Simulation summary

When a recoil event initiated on the oxygen sublattice of Al2O3 (aluminium oxide) (corundum structure, PKA coordinated by 4 Al, 190-atom supercell at 0 K, recoil direction [-0.2 -0.8 1 -0.17], 61° from the direction to a bonded neighbor, impact parameter 0.9 Å with the Al atom 3.1 Å ahead, single trajectory, PKA energy 24.8 eV) is calculated with r2SCAN molecular dynamics, the potential energy increase ΔU with respect to the ideal lattice after 2.62 fs is 1.53 eV, the potential energy increase ΔU with respect to the ideal lattice after 3.97 fs is 3.19 eV, the potential energy increase ΔU with respect to the ideal lattice after 6.12 fs is 6.50 eV, the potential energy increase ΔU with respect to the ideal lattice after 8.5 fs is 10.57 eV, the potential energy increase ΔU with respect to the ideal lattice after 12.48 fs is 15.06 eV and the potential energy increase ΔU with respect to the ideal lattice after 18.43 fs is 16.31 eV. When a recoil event initiated on the nitrogen sublattice of Si3N4 (silicon nitride) (β-Si3N4 structure, on a threefold axis, bonded to 3 Si, 182-atom cell at 0 K, kicked along [-0.73 0.22 0.51 1], 40° from pointing at a bonded neighbour, on a line that passes 0.4 Å from the Si atom 4.3 Å ahead, one trajectory after a recoil of 15.7 eV) is calculated with r²SCAN (remark: not checked against measurements), the maximum potential energy along the trajectory relative to the perfect crystal is 12.92 eV. We ran r2SCAN molecular dynamics on a recoiling Si atom in SiGe (F-43m) (bonded to 4 Ge, 144-atom cell at 0 K, kicked along [-1 1 0.2], 43° from pointing at a bonded neighbour, on a line that passes 0.5 Å from the Si atom 3.9 Å ahead, one trajectory after a recoil of 11.9 eV) and found that its potential energy increase ΔU with respect to the ideal lattice after 3.75 fs is 0.68 eV, its potential energy increase ΔU with respect to the ideal lattice after 5.03 fs is 1.17 eV, its potential energy increase ΔU with respect to the ideal lattice after 7.69 fs is 2.45 eV, its potential energy increase ΔU with respect to the ideal lattice after 12.07 fs is 4.23 eV, its potential energy increase ΔU with respect to the ideal lattice after 16.92 fs is 4.35 eV and its potential energy increase ΔU with respect to the ideal lattice after 25.26 fs is 4.41 eV.